Simulation summary

According to r²SCAN, a two-dimensional structure of In6Te3SeS2 (remark: doubtful) has an E_vac − E_VBM of 5.86 eV.
According to r²SCAN, PbSi5 (P3m1) has an electronic density of states near the Fermi level (within about 0.4 eV) of 0.110 states/eV per atom.
At the r²SCAN level, a (010)-oriented orthorhombic HfTi2CN2 surface (Imm2) (t_film = 6.5 Å) shows a work function Φ of 2.92 eV.
According to PBE, neutral interstitial nitrogen in α-Si3N4 (P31c) (28-site supercell) has a largest displacement magnitude among host-lattice atoms of 0.439 angstrom.
At the vdW-DF level, tetragonal Al5N3As2 (I-4m2) (remark: doubtful) shows an electronic density of states near the Fermi level (within about 0.2 eV) of 0.029 states/eV per atom.
According to PBEsol, trigonal Al2W3TiC2 (P-3m1) has an electronic density of states near the Fermi level (within about 0.4 eV) of 0.456 states/eV per atom.
According to r²SCAN+D4, a two-dimensional structure of rhombohedral BiSbSeTe2 (R3m) (thickness of 2 layers) (remark: doubtful) has an E_vac − E_VBM of 4.92 eV.
According to PBE, a (11-20)-oriented rhombohedral TaHf surface (R-3m) (t_film = 7.6 Å) has a work function Φ of 2.97 eV.
At the PET-OMat-S (machine-learned potential) level, As substituting for S in Pb4SSeTe2 (R3m) (1 in 4) shows a ΔE_sub of 1.29 eV.
According to PBEsol, a neutral In vacancy in wolframite InTaO4 (P2/c) (24-atom cell) has a cell spin magnetic moment of 3 Bohr magnetons and a maximum spin magnetic moment on a single atom of 0.560 Bohr magnetons.
According to mBJ, Sb substituting for Ge (site 2 of 3) in Ge3Si5 (Pm) (1 in 12) has a calculated max. energy gap near EF of 0.886 eV and a calculated HOMO-LUMO gap of 0.000 eV.
According to PBEsol, a gallium-on-aluminum substitution in antiperovskite AlSc3C (12.5% Ga substitution) has a lattice parameter along the a axis of 4.467 angstrom, an average distance from the dopant site to its 12 nearest neighbors of 3.146 angstrom and a ΔV_atom/V_atom of -0.301 %.
According to r²SCAN, neutral interstitial silicon in cubic Si5C3 (P-43m) (32-site supercell) has a largest displacement magnitude among host-lattice atoms of 1.524 angstrom.
At the PBEsol level, tetragonal Ni2BaAs2 (remark: doubtful: it includes the strain energy of another functional's geometry) shows a heat of formation of -0.66 eV/atom.
According to LDA, a two-dimensional structure of rhombohedral FeTiCl6 (R3) (1-layer slab) has a calculated band gap Eg of 0.00 eV.
According to PBE, a neutral tin vacancy (site 2 of 6) in monoclinic Sn3Ge2 (Cm) (Ge-rich case, periodic cell with 30 atoms) (remark: doubtful: it includes the strain energy of another functional's geometry) has a ΔEf of 0.44 eV.